First-principles data

compound & space group & case & theory & remark & result \\
\hline
indium phosphide & #216 & Cu_In at the In core of the perfect 60° dislocation, Burgers vector 1/2⟨110⟩, line along ⟨110⟩, glide plane (111), core structure: glide set, with a 5/7 ring and a single period, one defect per 16.7 Å of line & HSE06 on r²SCAN geometries & the same calculation in r2SCAN missed its lab check in Si & defect–dislocation interaction energy, attraction counted as positive, Fermi energy 0.24 eV above the valence band edge 2.01 eV; defect–dislocation interaction energy, attraction counted as positive, Fermi energy 1.2 eV above the valence band edge 0.90 eV \\
Ge & Fd-3m & Mn on Ge's site at the Lomer edge dislocation, Burgers vector 1/2⟨110⟩, line along ⟨110⟩, glide plane (001), core structure: 5/7 ring, one defect per 16.1 Å of line & dielectric-dependent r²SCAN hybrid on r²SCAN geometries & the same calculation in r2SCAN missed its lab check in Si; an electronic state is unsure; the crystal between the cell's cores is strongly sheared & binding energy to the dislocation, positive if they attract, Fermi level 12% of the way up the gap, charge -2 at the core and 0 in the bulk 1.11 eV \\